Formula & Space group & Case & Method & Remark & Ionization potential [eV] \\
\hline
Si$_2$Se & - & atomically thin sheet & HSE & - & 5.21 \\
ordered Cd$_{0.25}$Hg$_{0.25}$Zn$_{0.5}$Te & Cm, no. 8 & (010) surface plane, film thickness 4.4 Å & HSE & - & 6.00 \\
Rh$_2$O$_3$(II) & - & (100) surface plane, film thickness 7.2 Å & r²SCAN+SOC & - & 4.71 \\
Mg$_2$ZnO$_3$ & Cmc2$_1$, no. 36 & (100) surface plane, film thickness 4.9 Å & GGA-PBEsol & - & 5.20 \\
ordered Cd$_{0.8}$Hg$_{0.2}$O & C2/m, no. 12 & (100) surface plane, film thickness 4.8 Å & optPBE-vdW & - & 4.84 \\
ordered InSe$_{0.75}$S$_{0.25}$ & P2/m, no. 10 & atomically thin sheet, 1L nanosheet & r²SCAN+rVV10 & doubtful & 6.32 \\
ordered HfS$_{1.6}$Se$_{0.4}$ & C2/m, no. 12 & atomically thin sheet, 1L nanosheet & LDA & - & 6.27 \\
GeTe & R$\bar{3}$m, no. 166 & atomically thin sheet, 1L nanosheet & rVV10 & - & 4.76 \\